Relaxed structures from a DFT study of acetylacetone (enol) adsorbed on amorphous Ta2O5 with 4.7 OH per nm²

They can include metastable forms and reference structures, such as a clean host or a free molecule. Learned potentials proposed many of the starting structures, and made any amorphous part.

A slab (C5H20O68Ta24), relaxed in r2SCAN+rVV10 with the first 49 atoms held:
117
Lattice="11.1278 0 0 -0.443 11.4116 0 0 0 33" pbc="T T F"
H 3.724 9.519 5
H 2.882 7.387 5.176
O 2.842 9.295 5.318
O 2.924 6.495 5.567
H 0.595 9.244 5.573
H 1.855 0.684 6.546
O 0.745 9.534 6.479
H 6.773 5.905 6.679
O 9.882 7.999 6.74
O 7.698 6.181 6.752
O 4.599 10.291 6.785
O 2.536 0.328 7.125
O 4.84 5.154 7.054
Ta 2.679 9.712 7.248
Ta 3.183 6.081 7.387
O 7.596 0.341 7.471
O 9.711 10.951 7.577
H 5.228 4.593 7.747
O 1.61 5.16 7.701
O 10.525 2.332 7.774
O 10.202 5.142 7.752
Ta 9.133 6.652 7.841
O 3.209 7.957 7.753
Ta 5.841 0.005 8.033
O 1.934 2.64 7.963
Ta 10.502 9.309 8.037
O 4.866 1.625 8.154
Ta 9.224 1.087 8.33
Ta 0.371 3.85 8.551
O 7.918 2.576 8.663
O 1.227 9.525 8.707
Ta 3.028 1.444 8.814
O 8.508 8.423 8.819
O 3.427 10.754 8.916
O -0.254 7.551 9.128
O 3.652 5.793 9.381
O 8.093 5.995 9.474
O 5.946 4.169 9.618
O 5.814 10.594 9.649
Ta 7.89 4.029 9.814
O 9.86 3.814 9.904
O 9.649 0.663 10.041
O 5.704 8.032 9.97
O 10.435 9.963 10.014
O 1.763 1.004 10.234
O 3.557 2.826 10.165
O 1.224 3.877 10.188
Ta 7.494 7.897 10.373
O 2.809 8.551 10.393
Ta 0.81 8.43 10.545
Ta 4.324 4.611 10.551
Ta 4.378 9.511 10.616
Ta -0.212 11.407 11.216
O 1.222 6.772 11.413
O 7.723 9.413 11.435
O 3.747 11.185 11.536
O -0.043 2.035 11.551
O 8.013 3.517 11.591
Ta 1.95 2.713 11.717
O 10.197 8.104 11.711
O 0.981 9.977 11.741
O 5.37 5.506 11.894
Ta 10.049 3.6 11.969
O 2.924 4.595 11.956
O 9.961 5.439 11.994
O 7.688 6.817 11.999
O 4.83 8.966 12.34
O 3.55 2.278 12.708
O 9.684 11.123 12.683
O 1.605 0.865 12.757
O 0.791 3.929 12.832
Ta 1.751 5.843 13.024
Ta 3.454 0.36 13.105
Ta 9.648 7.026 13.078
O 3.096 7.133 13.236
Ta 8.184 10.155 13.153
O 6.604 11.177 13.195
Ta 6.491 5.938 13.326
O 9.43 3.162 13.751
O 0.15 6.699 13.907
O 8.61 8.479 13.944
O 2.952 10.04 14.014
O 8.342 5.668 14.158
Ta 4.051 8.504 14.151
O 6.292 4.281 14.275
O 5.679 7.219 14.3
O 4.862 0.781 14.421
H 0.339 9.725 14.51
O 2.262 5.28 14.839
Ta 8.047 3.775 14.859
Ta 6.565 0.327 15.03
O 8.072 10.86 15.131
O 7.385 2.03 15.191
O 5.49 9.661 15.162
H 1.713 4.625 15.29
H 3.796 3.179 15.456
H 6.163 9.077 15.535
H 8.881 11.323 15.468
C 0.245 9.941 15.582
C 0.763 0.011 15.746
O 10.839 0.704 15.656
H 0.32 2.161 15.693
H 2.933 6.916 15.779
O 3.325 7.809 15.775
O 1.1 2.783 15.877
H 10.408 9.562 15.919
C 2.031 0.633 15.976
C 2.149 2.003 16.07
H 1.066 9.42 16.073
H 2.898 0.017 16.165
C 3.413 2.714 16.37
O 8.581 4.192 16.62
H 4.165 2.031 16.757
O 6.278 0.218 16.93
H 3.221 3.519 17.083
H 8.582 3.598 17.374
H 5.543 10.858 17.419

A slab (C5H20O68Ta24), relaxed in r2SCAN+rVV10 with the first 49 atoms held:
117
Lattice="11.1278 0 0 -0.443 11.4116 0 0 0 33" pbc="T T F"
H 3.724 9.519 5
H 2.882 7.387 5.176
O 2.842 9.295 5.318
O 2.924 6.495 5.567
H 0.595 9.244 5.573
H 1.855 0.684 6.546
O 0.745 9.534 6.479
H 6.773 5.905 6.679
O 9.882 7.999 6.74
O 7.698 6.181 6.752
O 4.599 10.291 6.785
O 2.536 0.328 7.125
O 4.84 5.154 7.054
Ta 2.679 9.712 7.248
Ta 3.183 6.081 7.387
O 7.596 0.341 7.471
O 9.711 10.951 7.577
H 5.228 4.593 7.747
O 1.61 5.16 7.701
O 10.525 2.332 7.774
O 10.202 5.142 7.752
Ta 9.133 6.652 7.841
O 3.209 7.957 7.753
Ta 5.841 0.005 8.033
O 1.934 2.64 7.963
Ta 10.502 9.309 8.037
O 4.866 1.625 8.154
Ta 9.224 1.087 8.33
Ta 0.371 3.85 8.551
O 7.918 2.576 8.663
O 1.227 9.525 8.707
Ta 3.028 1.444 8.814
O 8.508 8.423 8.819
O 3.427 10.754 8.916
O -0.254 7.551 9.128
O 3.652 5.793 9.381
O 8.093 5.995 9.474
O 5.946 4.169 9.618
O 5.814 10.594 9.649
Ta 7.89 4.029 9.814
O 9.86 3.814 9.904
O 9.649 0.663 10.041
O 5.704 8.032 9.97
O 10.435 9.963 10.014
O 1.763 1.004 10.234
O 3.557 2.826 10.165
O 1.224 3.877 10.188
Ta 7.494 7.897 10.373
O 2.809 8.551 10.393
Ta 0.807 8.429 10.546
Ta 4.332 4.618 10.551
Ta 4.379 9.51 10.607
Ta -0.203 11.406 11.215
O 1.215 6.759 11.41
O 7.697 9.413 11.469
O 3.777 11.197 11.519
O -0.041 2.029 11.575
O 8.004 3.483 11.566
Ta 1.951 2.72 11.72
O 10.201 8.094 11.72
O 0.993 9.98 11.724
O 5.364 5.576 11.845
Ta 10.017 3.582 11.984
O 2.925 4.592 11.962
O 9.932 5.42 12.03
O 7.705 6.828 12.003
O 4.84 8.983 12.339
O 3.574 2.284 12.686
O 9.706 11.108 12.693
O 1.637 0.864 12.77
O 0.786 3.925 12.844
Ta 1.744 5.838 13.012
Ta 3.485 0.374 13.085
Ta 9.644 7.027 13.099
O 3.081 7.136 13.218
Ta 8.194 10.17 13.156
Ta 6.491 5.928 13.307
O 6.714 11.343 13.253
O 9.319 3.176 13.734
O 0.15 6.673 13.914
O 8.65 8.51 13.974
O 2.934 10.059 14.003
O 6.356 4.211 14.075
Ta 4.026 8.516 14.13
O 8.32 5.733 14.224
O 5.631 7.17 14.313
O 4.828 0.798 14.483
O 2.295 5.295 14.855
Ta 8.068 3.83 14.968
Ta 6.552 0.39 15.069
O 5.448 9.67 15.129
O 8.005 10.776 15.176
O 7.333 2.081 15.329
H 1.674 4.742 15.34
H 6.145 9.087 15.462
H 2.908 6.916 15.712
H 4.747 3.37 15.757
O 3.291 7.816 15.76
H 8.379 10.298 15.92
O 9.278 4.018 16.433
O 6.837 4.902 16.566
H 7.085 6.566 16.749
C 4.903 3.517 16.831
O 6.338 0.14 16.977
C 5.647 4.786 17.024
H 5.497 2.669 17.182
O 6.769 7.405 17.18
H 3.94 3.535 17.334
H 9.08 4.418 17.281
H 5.483 10.758 17.326
H 4.373 8.799 17.622
C 5.051 5.869 17.704
C 5.613 7.123 17.752
H 4.072 5.735 18.138
C 4.954 8.283 18.395
H 5.699 8.958 18.818
H 4.256 7.962 19.165

A slab (C5H20O68Ta24), relaxed in r2SCAN+rVV10 with the first 49 atoms held:
117
Lattice="11.1278 0 0 -0.443 11.4116 0 0 0 33" pbc="T T F"
H 3.724 9.519 5
H 2.882 7.387 5.176
O 2.842 9.295 5.318
O 2.924 6.495 5.567
H 0.595 9.244 5.573
H 1.855 0.684 6.546
O 0.745 9.534 6.479
H 6.773 5.905 6.679
O 9.882 7.999 6.74
O 7.698 6.181 6.752
O 4.599 10.291 6.785
O 2.536 0.328 7.125
O 4.84 5.154 7.054
Ta 2.679 9.712 7.248
Ta 3.183 6.081 7.387
O 7.596 0.341 7.471
O 9.711 10.951 7.577
H 5.228 4.593 7.747
O 1.61 5.16 7.701
O 10.525 2.332 7.774
O 10.202 5.142 7.752
Ta 9.133 6.652 7.841
O 3.209 7.957 7.753
Ta 5.841 0.005 8.033
O 1.934 2.64 7.963
Ta 10.502 9.309 8.037
O 4.866 1.625 8.154
Ta 9.224 1.087 8.33
Ta 0.371 3.85 8.551
O 7.918 2.576 8.663
O 1.227 9.525 8.707
Ta 3.028 1.444 8.814
O 8.508 8.423 8.819
O 3.427 10.754 8.916
O -0.254 7.551 9.128
O 3.652 5.793 9.381
O 8.093 5.995 9.474
O 5.946 4.169 9.618
O 5.814 10.594 9.649
Ta 7.89 4.029 9.814
O 9.86 3.814 9.904
O 9.649 0.663 10.041
O 5.704 8.032 9.97
O 10.435 9.963 10.014
O 1.763 1.004 10.234
O 3.557 2.826 10.165
O 1.224 3.877 10.188
Ta 7.494 7.897 10.373
O 2.809 8.551 10.393
Ta 4.328 4.611 10.549
Ta 0.816 8.422 10.541
Ta 4.375 9.522 10.603
Ta -0.204 11.401 11.218
O 1.229 6.722 11.355
O 7.715 9.408 11.46
O 3.768 11.223 11.505
O -0.051 2.027 11.565
O 8 3.508 11.586
Ta 1.938 2.721 11.714
O 10.248 8.092 11.742
O 1.001 9.983 11.717
O 2.92 4.606 11.946
O 5.379 5.503 11.891
Ta 10.029 3.59 11.99
O 9.95 5.434 11.987
O 7.706 6.834 12.001
O 4.827 9.03 12.34
O 3.554 2.313 12.712
O 9.71 11.107 12.703
O 1.633 0.875 12.765
O 0.781 3.93 12.816
Ta 1.737 5.851 12.99
Ta 3.491 0.396 13.08
Ta 9.657 7.008 13.09
O 2.97 7.28 13.176
Ta 8.19 10.169 13.16
O 6.703 11.321 13.225
Ta 6.483 5.968 13.331
O 9.402 3.204 13.766
O 0.167 6.605 13.939
O 8.665 8.486 13.951
O 2.874 10.107 14.042
O 8.329 5.7 14.149
Ta 3.975 8.567 14.116
O 5.628 7.267 14.236
O 6.266 4.344 14.328
O 4.842 0.804 14.453
O 2.502 5.192 14.702
H 3.128 4.463 14.752
Ta 8.019 3.801 14.908
Ta 6.551 0.355 15.067
O 5.409 9.707 15.12
O 7.984 10.736 15.16
O 7.37 2.049 15.253
H -0.251 10.726 15.35
H 6.068 9.102 15.479
H 3.123 6.827 15.699
O 3.376 7.768 15.759
H 8.378 10.216 15.886
H 0.816 5.218 16.259
H 1.166 10.44 16.37
C 0.079 10.462 16.361
O 8.577 4.304 16.597
C 10.649 9.142 16.735
H 1.342 8.06 16.78
H 8.905 5.202 16.908
C 0.269 8.007 16.902
O 9.327 9.109 16.886
O 6.344 0.16 16.959
H 9.101 8.124 17.029
H -0.294 11.238 17.033
C 10.776 6.75 17.131
O 9.51 6.653 17.196
C 0.488 5.528 17.257
H 5.558 10.821 17.445
H -0.069 4.716 17.721
H 1.395 5.744 17.822

A slab (C5H20O68Ta24), relaxed in r2SCAN+rVV10 with the first 49 atoms held:
117
Lattice="11.1278 0 0 -0.443 11.4116 0 0 0 33" pbc="T T F"
H 3.724 9.519 5
H 2.882 7.387 5.176
O 2.842 9.295 5.318
O 2.924 6.495 5.567
H 0.595 9.244 5.573
H 1.855 0.684 6.546
O 0.745 9.534 6.479
H 6.773 5.905 6.679
O 9.882 7.999 6.74
O 7.698 6.181 6.752
O 4.599 10.291 6.785
O 2.536 0.328 7.125
O 4.84 5.154 7.054
Ta 2.679 9.712 7.248
Ta 3.183 6.081 7.387
O 7.596 0.341 7.471
O 9.711 10.951 7.577
H 5.228 4.593 7.747
O 1.61 5.16 7.701
O 10.525 2.332 7.774
O 10.202 5.142 7.752
Ta 9.133 6.652 7.841
O 3.209 7.957 7.753
Ta 5.841 0.005 8.033
O 1.934 2.64 7.963
Ta 10.502 9.309 8.037
O 4.866 1.625 8.154
Ta 9.224 1.087 8.33
Ta 0.371 3.85 8.551
O 7.918 2.576 8.663
O 1.227 9.525 8.707
Ta 3.028 1.444 8.814
O 8.508 8.423 8.819
O 3.427 10.754 8.916
O -0.254 7.551 9.128
O 3.652 5.793 9.381
O 8.093 5.995 9.474
O 5.946 4.169 9.618
O 5.814 10.594 9.649
Ta 7.89 4.029 9.814
O 9.86 3.814 9.904
O 9.649 0.663 10.041
O 5.704 8.032 9.97
O 10.435 9.963 10.014
O 1.763 1.004 10.234
O 3.557 2.826 10.165
O 1.224 3.877 10.188
Ta 7.494 7.897 10.373
O 2.809 8.551 10.393
Ta 0.807 8.429 10.546
Ta 4.332 4.618 10.551
Ta 4.379 9.51 10.607
Ta -0.204 11.406 11.215
O 1.214 6.758 11.409
O 7.699 9.412 11.468
O 3.777 11.196 11.519
O -0.042 2.029 11.574
O 8.003 3.48 11.565
Ta 1.951 2.719 11.72
O 10.201 8.093 11.721
O 0.993 9.981 11.723
O 5.362 5.58 11.843
Ta 10.016 3.58 11.985
O 2.925 4.591 11.962
O 9.93 5.419 12.03
O 7.705 6.827 12.002
O 4.84 8.983 12.339
O 3.573 2.282 12.687
O 9.705 11.109 12.693
O 1.635 0.863 12.769
O 0.785 3.924 12.844
Ta 1.742 5.837 13.01
Ta 3.483 0.372 13.085
Ta 9.644 7.025 13.099
O 3.081 7.135 13.214
Ta 8.194 10.168 13.156
Ta 6.489 5.929 13.306
O 6.711 11.337 13.253
O 9.318 3.177 13.735
O 0.15 6.67 13.914
O 8.65 8.508 13.974
O 2.93 10.057 14.001
O 6.353 4.209 14.066
Ta 4.022 8.514 14.129
O 8.317 5.732 14.224
O 5.63 7.171 14.313
O 4.824 0.793 14.484
O 2.295 5.295 14.853
Ta 8.061 3.828 14.966
Ta 6.549 0.384 15.068
O 5.443 9.667 15.133
O 8.004 10.774 15.175
O 7.329 2.077 15.322
H 1.675 4.743 15.339
H 6.137 9.08 15.463
H 4.736 3.344 15.723
H 2.901 6.911 15.703
O 3.284 7.811 15.754
H 8.382 10.301 15.921
O 9.263 4.02 16.437
O 6.811 4.883 16.563
C 4.88 3.489 16.799
H 7.053 6.545 16.762
O 6.344 0.138 16.978
C 5.615 4.761 17.005
H 5.474 2.645 17.156
O 6.728 7.381 17.193
H 3.911 3.501 17.292
H 9.057 4.419 17.284
H 5.517 10.748 17.338
H 4.382 8.812 17.598
C 5.005 5.839 17.68
C 5.564 7.095 17.743
H 4.019 5.701 18.096
C 4.896 8.25 18.385
H 5.631 8.886 18.879
H 4.141 7.925 19.096
